Q: What does r2SCAN+rVV10 give for rhombohedral nickel monoselenide (remark: the magnetic order is undecided)?
A: The max. atomic moment is 0.42 μB, the magnetic polarization J is 0.00 T, the unsigned degree of spin polarisation at EF is 0.00 % and the energy gain of the FM state over the most stable alternative spin configuration is -2.7 meV per magnetic atom.

Task: estimate the r2SCAN result for K5Ba3Nb4Mo4O24 (C2) (remark: the magnetic order is undecided).
Answer: max. atomic moment 0.61 μB, magnetic polarization J 0.00 T, unsigned degree of spin polarisation at EF 0.00 % and energy gain of the FM state over the most stable alternative spin configuration -27 meV per magnetic atom

Q: What does r2SCAN give for C3Mg2Mn2 (C2/m, No. 12)?
A: The max. atomic moment is 0.97 μB, the magnetic polarization J is 0.00 T, the unsigned degree of spin polarisation at EF is 0.00 % and the energy gain of the FM state over the most stable alternative spin configuration is -28 meV per magnetic atom.

Task: estimate the r2SCAN+U result for manganese(II) molybdate (P-42_1m, No. 113).
Answer: max. atomic moment 3.54 μB, magnetic polarization J 0.89 T, unsigned degree of spin polarisation at EF 100 % and energy gain of the FM state over the most stable alternative spin configuration 20.6 meV per magnetic atom

Q: What does HSE06 give for CoCs2O3 (Cmcm, No. 63)?
A: The max. atomic moment is 2.96 μB, the magnetic polarization J is 0.00 T and the energy gain of the FM state over the most stable alternative spin configuration is -234 meV per magnetic atom.

Q: What does r2SCAN give for Fe4O8Zr (C2, No. 5)?
A: The max. atomic moment is 3.88 μB, the magnetic polarization J is 0.00 T and the energy gain of the FM state over the most stable alternative spin configuration is -159 meV per magnetic atom.

Q: What does r2SCAN give for AgF7Sr2 (P2_1/c, No. 14)?
A: The max. atomic moment is 0.94 μB, the magnetic polarization J is 0.00 T and the energy gain of the FM state over the most stable alternative spin configuration is -1 meV per magnetic atom.

Q: What does r2SCAN give for Cr5C2Se (P21) (remark: the magnetic order is undecided)?
A: The max. atomic moment is 3.09 μB, the magnetic polarization J is 0.01 T and the unsigned degree of spin polarisation at EF is 1 %.